Rb2TeBr4I2 (space group I4/m, No. 87) by HSE06 -> cell volume per atom 40.7 Å³ per atom
Si2Te3 (space group P-31m, No. 162) by r²SCAN+rVV10 -> cell volume per atom 28.2 Å³ per atom